Computed values

crystal	case	theory	remark	result
Cu adatom on Al/Cu-terminated D513 Cu2Al3(10-10)	non-reconstructed surface, lowest-γ termination	r2SCAN	not checked against measurements; its lowest form is Cu on Al's site plus Al adatom; a lower form of the defect may exist; this ideal face wouldn't be stable in equilibrium	Vineyard attempt frequency (along [010]) 3.6 THz; magnitude of the saddle's imaginary frequency (along [010]) 0.9 THz
single aluminum atom adsorbed on the Al/Li-terminated (111) facet of Al3Li in the L12 phase	as-cleaved surface cell kept, top atoms shifted to the lowest minimum found	r2SCAN	not checked against measurements; its lowest form is Al on Li's site plus Li adatom; this form of the face wouldn't be stable in equilibrium	Vineyard attempt frequency (across [10-1]) 14 THz; magnitude of the saddle's imaginary frequency (across [10-1]) 2.6 THz